DFT results

Q: What does PBEsol give for Al_Ge (site 1 of 2) in CuGe2InO6 in R3, #146 (1 in 8)?
A: The density of electronic states g(E) within roughly 0.4 eV on either side of the Fermi level is 0.659 states/eV per atom.

Task: estimate the PBEsol result for CrSi2Ti5 in P-4m2, #115.
Answer: calculated band-gap energy 0.0 eV

Task: estimate the PET-OMat-S (machine-learned potential) result for a (100)-oriented GaRhZr4 surface in I422, #97 (9.9 Å film).
Answer: surface energy per unit area 1.7 J/m²

Q: What does TM give for a (100)-oriented Ga2InSn surface in P4/nmm, #129 (9.8 Å film) (remark: doubtful: it includes the strain energy of another functional's geometry)?
A: The surface energy per unit area is 0.6 J/m².

Task: estimate the r2SCAN result for Pt4Ag2Se7S in C2 (close pair).
Answer: density of electronic states g(E) within roughly 0.4 eV on either side of the Fermi level 0.466 states/eV per atom and pair interaction energy E_int (negative values indicate attraction) -0.026 eV

Q: What does LDA give for a (10-10) film of Mg6La2Ge3 (about 7 Å thick (on the ordered crystal's own axes), with Si for the outermost Ge)?
A: The calculated band-gap energy is 0.0 eV.

Q: What does HSE06 give for a (001)-oriented Al8Au surface in I4/mmm, #139 (6.0 Å film) (remark: doubtful)?
A: The density of electronic states g(E) within roughly 0.2 eV on either side of the Fermi level is 0.229 states/eV per atom.

Task: estimate the HSE06 result for S_F (site 2 of 5) in F7HK2Ti in P2_1/m, #11 (1 in 28) (remark: doubtful: the result may have an error that comes from the set-up or the analysis).
Answer: maximum atom-resolved spin moment 0.463 μ_B